DFT results

monoclinic Zr4Sc2C3 (#12) | r2SCAN meta-GGA | mean bond length at the Sc site for 3-fold coordination 2.319 Å | mean bond length at the Zr site for 3-fold coordination 2.283 Å